First-principles data

r2SCAN gives Ar migration by the interstitial mechanism in IrAl [Pm-3m] (at the highest saddle for diffusion in three dimensions, Ar next to 4 Al and 2 Ir) (remark: the real crystal is probably full of vacancies, unlike this ideal one) a q_Bader(Ar) of -0.47 e and a V_Bader(Ar) of 12.8 Å3.
r2SCAN-D4/SMD//B3LYP-D4 with 12 explicit outer waters gives the acid dissociation [CeF₄(H₂O)₄] ⇌ [CeF₄(OH)(H₂O)₂]⁻ + H₂O + H⁺ in aqueous solution (remark: the same calculation in ωB97M-V/SMD missed its lab check; the method's mean absolute error on like measurements is 2.6 log units) a pKa value at 25 °C of 4.8.
r2SCAN with HSE06 band edges predicts that Li substituting for Te in α-TeO₂ (remark: such peaks were too low in GaN) has a peak photon energy emitted if electron capture by the -1 charge state is radiative of 0.85 eV.
HSE06 on r2SCAN geometries predicts that a Zn atom (bonded to 4 O; 3.97 Å from the defect) at an O vacancy (charge +2; the missing O was bonded to 3 In and 1 Zn; nearest metals Zn at 2.1 Å, In at 2.4 Å, In at 2.5 Å, In at 3.0 Å and Zn at 3.7 Å) in a-In-Zn-O (cation ratio In:Zn = 2:1) (remark: such values missed their lab check; a learned potential made the glass; includes a lasting rearrangement of the glass) has a C_Q (e²qQ/h) of ⁶⁷Zn of 24.5 MHz.